When an O atom (bonded to 3 In; 2.62 Å from the defect) at an O vacancy holding one H (charge +1; as H on metal; the missing O was bonded to 4 In; nearest metals In at 2.1 Å, In at 2.2 Å, In at 2.3 Å, In at 2.6 Å and In at 3.5 Å) in amorphous phase of In-Ga-Zn-O with 10:1:1 cation stoichiometry is calculated with r2SCAN (remark: such values missed their lab check; a learned potential made the glass), the ¹⁷O NMR quadrupolar coupling parameter C_Q is 5.15 MHz and the EFG asymmetry parameter η is 0.34.

We ran r2SCAN+rVV10//rev-vdW-DF2 on solid Ga(iPr-guan)2(NMe2) (molecular solid, space group: P21/c, formula units per primitive cell: 4) (remark: the same calculation in rev-vdW-DF2 missed its lab check on differences between like compounds) and found that its static sublimation energy without vibrational contributions is 134.8 kJ/mol and its subl. enthalpy (298 K, ΔE_static − 2RT approximation) is 129.9 kJ/mol.

When Mo on C's site in 4H-SiC [P63mc] (4H polytype, hexagonal (h) C site, charge +2, Mo relaxed off the site, like an interstitial beside a vacancy, no free-carrier scattering, 1e20 defects/cm³) is calculated with HSE06 (partly with r2SCAN force constants) + T-matrix and Boltzmann transport (remark: the same calculation in r2SCAN missed its lab check on dopants that give free carriers; the defect's scattering is probably a little low; from a small supercell, whose images affect the defect strongly), the average phonon-defect scattering rate at 2 THz is 1.8 ns⁻¹, the average phonon-defect scattering rate at 3 THz is 93 ns⁻¹, the average phonon-defect scattering rate at 4 THz is 59 ns⁻¹, the average phonon-defect scattering rate at 6 THz is 230 ns⁻¹, the average phonon-defect scattering rate at 8 THz is 230 ns⁻¹ and the average phonon-defect scattering rate at 12 THz is 200 ns⁻¹.

When F at the Σ3 (111)[1-10] symmetric tilt grain boundary in fcc Cu (one solute atom per 0.66 nm²) is calculated with PBEsol (remark: only its sign in r2SCAN was checked against measurements), the ΔW_sep per solute atom (Rice-Wang), solute at the most stable site of either fracture surface, negative for embrittlement is -2.49 eV.

We ran r2SCAN with semicore states on an O atom (bonded to 4 In at 2.10 to 2.47 Å) in amorphous In-Ga oxide (In:Ga = 3:1) (defect-free, quenched sample 1) (remark: such values missed their lab check; a learned potential made the glass) and found that its ¹⁷O NMR quadrupolar coupling parameter C_Q is 0.93 MHz.

When the gas-phase ion-pair formation e⁻ + Ru(EtCp)Me → RuMe⁺ + EtCp⁻ + e⁻ is calculated with B2GP-PLYP-D3(BJ)//ωB97X-D3(BJ) (remark: not checked against measurements; a ground state's spin is unsure), the 0 K thermochemical threshold energy is 9.96 eV.

When Ir [Fm-3m] (in shear on (110) along [001], other stresses relaxed) is calculated with PBEsol (remark: the same calculation in r2SCAN missed its lab check; in r2SCAN an instability sets in before the peak), the ideal shear strength (first maximum of the true stress) is 42.2 GPa.

We ran B2GP-PLYP-D3(BJ)//ωB97X-D3(BJ) on the gas-phase dissociation MnCl(CO) → MnCl + CO (remark: not checked against measurements; spin-contaminated) and found that its 0 K bond dissociation energy is 0.30 eV.

When the reaction O-H* + SiH(NMe2)3 → O-SiH(NMe2)2* + HNMe2 (SiH(NMe2)3 = tris(dimethylamino)silane) at a full inhibitor layer of (dimethylamino)trimethylsilane (bound by SiMe3(NMe2) + H* → SiC3H9* + C2H7N; 2.8 per nm²), less one molecule per cell, on a-SiO2 (4.1 OH/nm²) (supercell area of 1.45 nm²) is calculated with HSE06-D3(BJ)//r2SCAN+rVV10 (remark: not checked against measurements; one patch of a glass that a learned potential made; the slab has a lower form), the E(separated products) − E(separated reactants) is -0.93 eV.

We ran B3LYP-D4/C-PCM with no outer waters on [Hf(C2H5O2)(OH)3(H2O)](aq) (distorted octahedral, singlet, ligand bound by 1 alcohol O and 1 alcohol OH, protonated at coordinated alcohol O; ligand, in any protonation state: ethylene glycol) and found that its bond length from Hf to the ligand's alcohol O is 2.048 Å, its bond length from Hf to the ligand's alcohol OH is 2.353 Å, its minimum hafnium–oxygen bond length to an OH ligand is 2.022 Å, its maximum Hf–O bond length to a hydroxide ligand is 2.034 Å and its length of the Hf–O(aqua) bond is 2.364 Å.

When In–P bond cleavage in In(OH)2(H2O)-PH2 (InP cluster model) by acetic acid in aqueous solution (explicit solvation by 3 further H2O, 1 mol dm⁻³ etchant, mechanism in which the metal first coordinates the new ligand) is calculated with r2SCAN-D4/SMD//B3LYP-D4 (remark: this method missed its lab check; the metal has fewer neighbors than in many solids, so may react far more easily than its film; the metal may hold too few waters; ωB97M-V's barriers on metals are below measured ones), the Gibbs free energy barrier at 25 °C (largest rise from the reactants or any preceding minimum) is 85.5 kJ/mol and the log10 of the Eyring rate constant per bond (s⁻¹) at 25 °C and 1 M etchant is -2.2.

We ran DD-RSH-CAM on Sb on Be's site in wurtzite BeO [P63mc] (remark: a further charge may be stable) and found that its max. stable charge state q is 3 e and its lowest stable defect charge state is -5 e.

When F incorporated on the O sublattice neighboring H at an interstitial site in ordered Hf0.5Zr0.5O2 [Pc, No. 7] (polar orthorhombic phase, Hf and Zr in alternate (001) planes, charge -1, spin 1/2, on the O site with 1 Hf and 2 Zr at a mean 2.11 Å, about C1 symmetry, nucleus: O with 2 Hf at 2.04 to 2.08 Å, 1 Zr at 2.17 Å and 1 H at 2.32 Å, 3.38 Å from the atom with the most spin) is calculated with HSE06 (remark: this charge is never the stable one), the principal component of A(¹⁷O) with the smallest absolute value is -7.48 MHz, the ¹⁷O A-tensor eigenvalue of intermediate magnitude is -7.86 MHz, the oxygen-17 hyperfine interaction tensor eigenvalue farthest from zero is -22.3 MHz and the core-polarization contribution to the ¹⁷O isotropic hyperfine coupling constant is 3.21 MHz.

We ran optB88-vdW//rev-vdW-DF2 on the reaction cyclo[C(CH2CH3)(Si)CHCHCHCH]* → (EtCp)* + Si* on Si-terminated CoSi2(111) (remark: not checked against measurements) and found that its surface reaction energy ΔE, each adsorbate in its own cell is 0.13 eV.

When gaseous YCl3(SMe2) (name: trichloro(dimethyl sulfide)yttrium) is calculated with binary-encounter-Bethe (BEB) theory on Hartree-Fock orbitals with an ωB97M-V threshold (remark: not checked against measurements; Hartree-Fock's electronic state may differ from DFT's), the total EI cross section (100 eV) is 20.9 Å², the total EI cross section (200 eV) is 16.3 Å², the total EI cross section (500 eV) is 9.40 Å² and the total EI cross section (1000 eV) is 5.65 Å².

We ran B3LYP-D4/C-PCM with no outer waters on the triply charged cation [In(C3H4N2)2(H2O)4]³⁺ in water (octahedral, singlet, ligand bound by 2 ring N, protonated at ring N ×2; ligand, in any protonation state: imidazole) and found that its bond distance d(O–H) for the H with the most positive atomic charge is 0.973 Å, its ZPVE is 648.5 kJ/mol and its coordination number of In is 6.

When the band of the antisymmetric N-H stretch of weakly hydrogen-bonded NH2 bonded to Al and Hf (one mode per cell) at the reacting site after the step N-H* + Hf(NMe2)4 → N-Hf(NMe2)3* + HNMe2 on (10-10) face of AlN whose topmost Al atoms each carry one NH2 and whose topmost N atoms each carry one H (simulation cell of 0.9 nm²) is calculated with r2SCAN+rVV10 (remark: not checked against measurements; noisy force constants; the product may have lower forms), the surface-normal component of the infrared intensity per cell is 1.9 km/mol.

When Al0.75Sc0.25N (wurtzite), Zr content 6.25% of cation sites, compensating cation vacancies 2.08% of cation sites ((0001) film, εxx = εyy = -2%, single SQS cell (Al32Sc12Zr3N48)) is calculated with LDA (remark: the same calculation in r2SCAN+rVV10 missed its lab check), the basal-plane high-frequency permittivity ε∞,11, 3 ∥ c is 5.43 and the ε∞ (E ∥ c) is 5.75.

We ran r2SCAN with HSE06 band edges on Fe on Y's site in YAl3N4 [Cm] (an ordered alloy) (remark: such peaks were too low in GaN; this method missed its lab check on levels) and found that its luminescence band maximum for radiative capture of an electron by the defect with charge +1 is 1.97 eV.

When Ir_Ag at the (111) intrinsic stacking fault in Ag [Fm-3m, No. 225] is calculated with r2SCAN (VASP) (remark: this method missed its lab check), the change in fault energy per 1% of sites, estimated for a dilute random solid solution is 2.3 mJ/m².

When a Ga atom (bonded to 4 O at 1.83 to 1.90 Å) in amorphous InGaZnO4 with a low mass density of 5.24 g cm⁻³ (defect-free, melt-quenched sample 8) is calculated with r2SCAN with semicore states (remark: such values missed their lab check; a learned potential made the glass; the sign means little, as η is near 1), the quadrupole interaction constant C_Q of the ⁷¹Ga nucleus is -15.5 MHz.

When an O atom (bonded to 3 Ga; 2.00 Å from the defect) at interstitial H (charge +1; as a hydroxyl; nearest metals In at 2.6 Å, Ga at 2.6 Å, In at 2.7 Å, Ga at 2.8 Å and In at 2.8 Å) in amorphous phase of In-Ga-Zn-O with 2:1:1 cation stoichiometry is calculated with r2SCAN (remark: such values missed their lab check; a learned potential made the glass; the sign means little, as η is near 1), the ¹⁷O NMR quadrupolar coupling parameter C_Q is 4.04 MHz and the EFG asymmetry parameter η is 0.97.

When PdTa [P4/nmm, No. 129] (relaxed using the r2SCAN functional) is calculated with r2SCAN + Boltzmann transport with a constant mean free path (remark: not checked against measurements), the orbital MR (B ⊥ I, Bλ = 100 T nm, three-axis average) is 0.66 %, the orbital MR (B ⊥ I, Bλ = 1000 T nm, three-axis average) is 26 %, the orbital contribution to the longitudinal magnetoresistance at Bλ = 100 T nm, averaged over x, y and z is 0.23 % and the orbital contribution to the longitudinal magnetoresistance at Bλ = 1000 T nm, averaged over x, y and z is 10 %.

When SiTa2 [I4/mcm, No. 140] is calculated with r2SCAN + Boltzmann transport (remark: this method missed its lab check), the a-axis phonon-limited resistivity at 295 K is 42.7 uOhm cm, the phonon-limited electrical resistivity along c at 295 K is 27.9 uOhm cm and the phonon-limited electrical resistivity at 295 K, averaged over directions is 36.3 uOhm cm.

When the aqueous reaction HF + [Si(OH)3(OB(OH)3)]⁻ → [B(OH)4]⁻ + SiF(OH)3 (solutes in molecular (undissociated) form, 1 M in pure water, implicit solvation only) is calculated with r2SCAN-D4/SMD//B3LYP-D4 (remark: ωB97M-V favors borates' fluorination far too much, to judge by measurements; the continuum hydrates HF too weakly; continuum solvation is poor at so high a charge), the change in Gibbs energy on reaction at 25 °C is -24.3 kJ/mol.

We ran r2SCAN+rVV10//rev-vdW-DF2 on the reaction TaH2Cp2* → TaHCp2* + H* on Si-terminated TaSi2(10-12) (remark: the same calculation in rev-vdW-DF2 missed its lab check; the barrier may be too low, as DFT didn't follow the whole path; the barrier may be far too high, as the path may not begin at the reactant's lowest pose) and found that its activation energy (Ea) relative to the adsorbed reactant state is 0.87 eV.

We ran ωB97X-D3(BJ) on gaseous Hacac⁺ (doublet, cation of: acetylacetone (enol)) and found that its spin population (Hirshfeld) of the CH moiety is 0.60 and its net Hirshfeld spin on the oxygen centre with no bonded hydrogen neighbours is 0.15.

We ran r2SCAN on an O atom (neighbours Zn at 1.98 Å (which has 4 O), Zn at 2.03 Å (4 O), In at 2.15 Å (5 O), In at 2.28 Å (4 O); 2.82 Å from the defect) at an O vacancy (charge 0; the missing O was bonded to 2 In and 2 Zn; nearest metals In at 2.1 Å, Zn at 2.1 Å, Zn at 2.6 Å, In at 3.2 Å and In at 3.5 Å) in amorphous phase of In-Ga-Zn-O with 4:2:3 cation stoichiometry (remark: not checked against measurements; a learned potential made the glass; it may ionize in a larger cell; includes a lasting rearrangement of the glass; with the core hole its sign may differ) and found that its O 1s binding energy shift without final-state effects, relative to the O average in the defect-free film is 0.45 eV and its initial-state oxygen 1s core-electron binding energy minus that of the same atom without the defect is 0.89 eV.

We ran rev-vdW-DF2 on adsorbed BI on Mo(321) (remark: this method missed its lab check; some starts fell apart, so it may be short-lived) and found that its ΔEf (vs. BH3(g), HI(g), H2(g)) is -2.50 eV.

We ran optB88-vdW//rev-vdW-DF2 on the elementary step cyclo-CH(SiI2)CHCHCHCH* → (Cp)* + SiI2* on the Si termination of IrSi(011) (cell axes b < a < c) (remark: not checked against measurements) and found that its surface reaction energy ΔE, each adsorbate in its own cell is 0.29 eV.

We ran HSE06 on r2SCAN geometries on an O atom (neighbours Ga at 1.89 Å (which has 4 O), Zn at 1.99 Å (4 O), Zn at 2.02 Å (4 O), In at 2.34 Å (5 O); 2.91 Å from the defect) at an O vacancy (charge +1; the missing O was bonded to 1 In, 1 Ga and 1 Zn; nearest metals In at 1.9 Å, Zn at 2.2 Å, Ga at 2.8 Å, Zn at 3.1 Å and Zn at 3.3 Å) in amorphous phase of In-Ga-Zn-O with 1:1:4 cation stoichiometry (remark: a learned potential made the glass; it may ionize in a larger cell; this form is never the stable one in HSE06) and found that its local s spin magnetization inside the PAW sphere is 0.013 electrons and its p-electron spin moment of the atom within its PAW sphere is 0.034 electrons.

We ran ωB97X-D3(BJ) on the gas-phase oxidative addition Ir(Me-amd)(CO)2 + H2 → IrH2(Me-amd)(CO)2 (Me-amd: N,N'-dimethylacetamidinate) and found that its partial charge on the product's iridium atom (Hirshfeld scheme) is 0.12 e.